PBEsol gives Sb substituting for S in In2S3 [R-3c] (1 in 24) a total magnetic moment per cell of 1.075 μ_B and a largest on-site spin moment of 0.282 μ_B.
SevenNet-l3i5 (machine-learned potential) gives a neutral S vacancy (site 1 of 3) in CaPb4S5 [Immm] (30-atom cell, from the pure elements) a defect formation enthalpy ΔH_f of 2.13 eV.
MS1 predicts that the SrScSn(100) surface [P4/nmm, tetragonal] (9.5 Å film) has an electron affinity of 2.87 eV.
r²SCAN+SOC predicts that SrPd4Al8 [C2/m, monoclinic] has a N(E) within ~0.4 eV of E_F of 0.269 states/eV per atom.
HSE12s gives the Sc5SiTe4(100) surface [I4/m, tetragonal] (18.2 Å film) a workfunction of 3.07 eV.
PET-OMat-S (machine-learned potential) gives RhPt2Zn3 [P4/mmm, tetragonal] a C11 of 181.1 GPa, a C12 of 181.8 GPa, a C13 of 148.9 GPa, a C33 of 223.2 GPa and a C44 of 87.82 GPa.
HSE03 gives a neutral vacancy on the Pd sublattice (site 4 of 5) in VCrPd14 [P4/mmm, tetragonal] (32-atom cell) (remark: doubtful) a total magnetic moment per cell of 6.046 μ_B.
PBEsol predicts that TaMnCo2 [Fm-3m, cubic] has a N(E) within ~0.2 eV of E_F of 0.681 states/eV per atom, an average Fermi velocity of 3.112 10⁵ m/s, an electron spin polarization in an energy window around E_F of 50.33 %, a G_Hill of 87.06 GPa, a Hill Young's modulus E_H of 230.6 GPa and a C11 of 297.6 GPa.
vdW-DF3-opt2 predicts that TaReSi [P31m, trigonal] has a N(E) within ~0.4 eV of E_F of 0.553 states/eV per atom.
PET-OMat-S (machine-learned potential) predicts that the FeIr4Rh3(010) surface [C2/m, monoclinic] (6.7 Å film) has a surface energy of 2.57 J m⁻².
HISS+SOC gives a (100) thin film of SrAu2Al2 (about 9 Å thick (on the ordered crystal's own axes), with In for the outermost Al) a N(E) within ~0.2 eV of E_F of 0.441 states/eV per atom.
HSEsol gives a neutral vacancy on the La sublattice in LaGa3 [P6_3/mmc, hexagonal] (24-atom cell) a N(E) within ~0.4 eV of E_F of 0.344 states/eV per atom.